We ran r2SCAN meta-GGA on LiNi3O4 (100) [Cmmm, No. 65] and found that its surface energy per unit area is 0.92 J m⁻².
When Ca2NiRh5B2 (111) [P4/mbm, No. 127] is calculated with DFT (PBEsol), the surface energy per unit area is 1.83 J m⁻².
We ran r2SCAN meta-GGA on TaNb2N5 (023) [Cmc2_1, No. 36] and found that its surface energy per unit area is 1.23 J m⁻².
When PdTe7O15 (10-1) [P1, No. 1] is calculated with r2SCAN+rVV10, the surface energy per unit area is 0.60 J m⁻².
We ran r2SCAN meta-GGA on the (20-23) surface of CrAs [P63/mmc] and found that its surface energy per unit area is 1.34 J m⁻².
We ran r2SCAN meta-GGA on Mn2Al3 (110) [P4_132, No. 213] and found that its surface energy per unit area is 1.49 J m⁻².
We ran r2SCAN meta-GGA on SrRu2O6 (10-12) [P-31m, No. 162] and found that its surface energy per unit area is 0.94 J m⁻².
When the (001) surface of PrH3 [Pmmn] is calculated with r2SCAN meta-GGA, the surface energy per unit area is 0.86 J m⁻².